Simulation summary

Within DFT-PBEsol, Mo₂IrNi (space group Pmmm) is found to have a bulk modulus of 300 GPa.
Within DFT-r2SCAN, L12 Pd₃Ag (-1.5% biaxial strain parallel to (001)) (remark: doubtful) is found to have an avg. Fermi velocity vF of 3.110 10⁵ m/s.
Within DFT-PBEsol, ordered Mg₂Sn₀.₅Si₀.₅O₄ (space group I-4) is found to have a static relative permittivity of 10.
Within r²SCANh, SiSSe (space group Cmmm) (under an applied pressure of 2 GPa) is found to have a calculated Eg of 3.0 eV.
Within optPBE-vdW, RbKN₂F (space group C2/m) is found to have a density of states within about 0.4 eV of the Fermi energy of 0.435 states/eV per atom and a mixing energy relative to K₂N₂F and Rb₂N₂F in the C2/m structure of 5.33 meV per atom.
MgZn₂As₂ (space group P-3m1) was studied in HLE17, where its hole conductivity effective mass (directional harmonic mean) equals 0.209 m0.
When ZrSSe (P-3m1) is measured, the band gap is 1.46 eV (single crystal, n-type, approximate). Within MS1, ZrSSe (space group P3m1) (+2% biaxial strain parallel to (0001)) is found to have a calculated Eg of 1.0 eV.
ZrTa₃C₄ (space group Pm-3m) was studied in DFT-PBEsol, where its electron-phonon coupling constant λ equals 0.684 and its electron mean free path at 300 K equals 5.291 nm.